{"compound": "tetragonal CoNiCuAl3(110) slab", "space_group": "No. 99", "system": "4.1 Å thick", "method": "r²SCAN", "magnetic moment per atom [μ_B/atom]": 0.2}
{"compound": "UAsS", "space_group": "P4/nmm", "system": "(100) surface, 3.8 Å film", "method": "HISS", "magnetic moment per atom [μ_B/atom]": 0.7}
{"compound": "MnPd2Ga", "system": "(100)-oriented film, thickness ≈ 8 Å, indexed as {110} in the underlying tetragonal cell, In substituted for the outermost Ga", "method": "r²SCAN", "magnetic moment per atom [μ_B/atom]": 1.2}
{"compound": "rhombohedral Ni (nickel)", "space_group": "No. 166", "system": "(10-11) face, 10.5 Å thick", "method": "HSE06", "magnetic moment per atom [μ_B/atom]": 0.9}
{"compound": "tetragonal Fe4Pt3Ni(110) slab", "space_group": "No. 123", "system": "7.5 Å thick", "method": "HSEsol", "remark": "doubtful: the cells may be in different spin or electronic states, so their differences needn't come from the stated change", "magnetic moment per atom [μ_B/atom]": 1.9}
{"compound": "tetragonal RbCo2Se2", "space_group": "No. 139", "method": "AM05", "magnetic moment per atom [μ_B/atom]": 0.3}
{"compound": "trigonal Li3CeSb2", "space_group": "No. 164", "method": "HISS", "magnetic moment per atom [μ_B/atom]": 0.2}
{"compound": "monoclinic Li2UTe3", "space_group": "No. 12", "method": "r²SCAN", "magnetic moment per atom [μ_B/atom]": 0.3}
{"compound": "trirutile-type nickel antimonate(100) slab", "system": "9.3 Å thick", "method": "PBEsol", "magnetic moment per atom [μ_B/atom]": 0.2}
{"compound": "CoIn2", "system": "(101)-oriented film, ca. 8 Å thick, outermost cobalt exchanged for iron", "method": "PBEsol", "magnetic moment per atom [μ_B/atom]": 0.4}
{"compound": "tetragonal Ru4FeGa5(101) slab", "space_group": "No. 123", "system": "11.7 Å thick", "method": "N12", "magnetic moment per atom [μ_B/atom]": 0.1}
{"compound": "monoclinic VCdI4", "space_group": "No. 12", "method": "HSE12s", "magnetic moment per atom [μ_B/atom]": 0.5}
{"compound": "tetragonal Sr3Co2O4Cl2(101) slab", "space_group": "No. 139", "system": "11.4 Å thick", "method": "LDA", "magnetic moment per atom [μ_B/atom]": 0.4}
{"compound": "tetragonal MgMnP", "space_group": "No. 129", "method": "HSE06", "magnetic moment per atom [μ_B/atom]": 1.3}
{"compound": "tetragonal Hf3TaFe4", "space_group": "No. 123", "method": "PBEsol", "magnetic moment per atom [μ_B/atom]": 0.1}
{"compound": "Ho2SbO2", "space_group": "I4/mmm", "system": "(100) surface, 3.8 Å film", "method": "HSE06", "magnetic moment per atom [μ_B/atom]": 1.7}